Calculated properties

Task: estimate the r2SCAN+rVV10 result for Hf(NO3)4 adsorbed on non-crystalline SiO2 with 4.1 surface OH groups per square nanometer (1.45 nm² of surface per supercell) (remark: one patch of a glass that a learned potential made; the slab has a lower form).
Answer: closest approach of the molecule's Hf to any surface O atom 2.30 Å, closest approach of the molecule's O to any surface H atom 1.88 Å, adsorption-induced elongation of the molecule's longest-stretched Hf-O bond 8 % and sum of the Bader net atomic charges over the adsorbed molecule -0.08 e

Task: estimate the r2SCAN+rVV10 result for HfCl4 adsorbed on wurtzite-phase ZnO(0001) hydroxylated to a coverage of 5.6 bridge-bonded OH per nm² (1.08 nm² of surface per supercell) (remark: includes a rearrangement of the surface; the polar slab has an unscreened field).
Answer: closest approach of the molecule's Hf to any surface O atom 1.84 Å, closest approach of the molecule's Cl to any surface Zn atom 2.41 Å, adsorption-induced elongation of the molecule's longest-stretched Hf-Cl bond 11 % and sum of the Bader net atomic charges over the adsorbed molecule -0.25 e

Q: What does r2SCAN+rVV10 give for HfI4 adsorbed on a full inhibitor layer of trimethoxy(propyl)silane (bound by Si(nPr)(OMe)3 + H* → SiC5H13O2* + CH4O; 2.5 per nm²), less one molecule per cell, on non-crystalline HfO2 with 6.7 surface OH groups per square nanometer (1.19 nm² of surface per supercell) (remark: one patch of a glass that a learned potential made)?
A: The closest approach of the molecule's Hf to any surface O atom is 2.05 Å, the height of the precursor's Hf relative to the undisturbed layer's topmost non-H atom is -1.0 Å and the sum of the Bader net atomic charges over the adsorbed molecule is -0.04 e.

Task: estimate the r2SCAN+rVV10 result for HfCl4 adsorbed on a full inhibitor layer of acetylacetone (enol) (bound by Hacac + OH* → C5H7O2* + H2O; 3.1 per nm²) on amorphous Ta2O5 with 4.7 OH per nm² (1.27 nm² cell) (remark: one patch of a glass that a learned potential made; the slab has a lower form).
Answer: closest approach of the molecule's Hf to any surface O atom 2.22 Å, nearest-neighbour distance from the molecule's Hf to inhibitor O 2.11 Å, height of the precursor's Hf relative to the undisturbed layer's topmost non-H atom -1.5 Å and sum of the Bader net atomic charges over the adsorbed molecule -0.15 e